Computed values

We ran HSE06 on an intermetallic PtPd4Ni4(1 1 0) slab [I4/mmm] (11.3 Å film) (remark: doubtful: the cells may be in different spin or electronic states, so their differences needn't come from the stated change) and found that its work function φ is 4.5 eV. We ran HSEsol on an intermetallic Hf7Zr3(1 0 0) slab [Immm] (9.6 Å film) and found that its work function φ is 4.3 eV. We ran LDA on a delafossite CuGaO2(10-10) slab (5.1 Å film) and found that its work function φ is 5.6 eV. When an intermetallic La3CoAl3Sn2(10-10) slab [P-62m] (19.2 Å film) is calculated with HSE06, the work function φ is 3.2 eV. When the (100) surface of SrSnS2F [P4/nmm] (3.9 Å film) is calculated with r2SCAN, the work function φ is 5.1 eV. We ran r2SCAN on a (11-20)-oriented surface of yttrium bismuth telluride Y2BiTe [R-3m] (6.6 Å film) and found that its work function φ is 3.4 eV. When a Sc2GeN(10-10) slab [P6_3/mmc] (13.9 Å film) is calculated with r2SCAN (remark: doubtful: the cell's symmetry or starting geometry may have kept it from a lower structure), the work function φ is 3.6 eV. We ran r2SCAN on a (010)-cut slab of magnesium copper nickel germanide Mg2CuNiGe2 (about 12 Å thick ({001} on the underlying tetragonal axes)) and found that its work function φ is 3.7 eV. We ran vdW-DF on the (001) surface of SrPdSi [P213] (13.0 Å film) and found that its work function φ is 2.9 eV. When a (0 0 1)-oriented surface of tantalum tungsten carbide Ta2WC3 [I4/mmm] (6.6 Å film) is calculated with PBEsol, the work function φ is 3.7 eV. When an intermetallic Ir3CuAl4(1 1 0) slab [P4/mmm] (8.4 Å film) is calculated with PBEsol, the work function φ is 5.1 eV. We ran HSE06 on an intermetallic Fe3Pt2Ni(1 0 0) slab [C2/m] (6.4 Å film) (remark: doubtful) and found that its work function φ is 4.8 eV. We ran r2SCAN+SOC on an intermetallic AuCu5(10-10) slab [P-62m] (7.8 Å film) and found that its work function φ is 4.4 eV. We ran r2SCAN on an intermetallic AuGa(11-20) slab [P6_3/mmc] (7.7 Å film) and found that its work function φ is 4.4 eV. When an intermetallic Au3SnBi3(10-11) slab [R-3] (13.6 Å film) is calculated with MS-B86bl, the work function φ is 3.9 eV. We ran PBEsol on an intermetallic Pd4Au2Cu5(1 0 0) slab [C2/m] (12.8 Å film) and found that its work function φ is 4.8 eV. When a (10-10)-oriented surface of lithium tin sulfide LiSnS2 [R-3m] (6.5 Å film) is calculated with r2SCAN+D3(BJ)-ATM, the work function φ is 4.6 eV. When the (100) surface of CaZn3Ge2 [C2/m] (21.5 Å film) is calculated with PBEsol, the work function φ is 4.2 eV. We ran HISS on a (110) film of YSc2Ni3 (about 9 Å thick) and found that its work function φ is 3.3 eV. We ran HSE06 on a (1 0 0)-oriented surface of rubidium silver gallium fluoride RbAgGaF6 [C2] (8.6 Å film) and found that its work function φ is 7.2 eV. When an intermetallic Rh2Pd(1 0 0) slab [I4/mmm] (5.4 Å film) is calculated with r2SCAN+SOC, the work function φ is 4.7 eV. We ran PBEsol on an intermetallic Ta2MoFe(1 1 0) slab [Fm-3m] (8.8 Å film) and found that its work function φ is 4.7 eV. When a (1 1 0)-oriented surface of lanthanum antimonide LaSb [P4/mmm] (17.5 Å film) is calculated with HSE06 (remark: doubtful), the work function φ is 3.5 eV. When an intermetallic CrIr(1 1 0) slab [P4/mmm] (9.3 Å film) is calculated with TASK (remark: doubtful: the run may have ended in a false, metastable or unconverged electronic or spin state), the work function φ is 4.4 eV.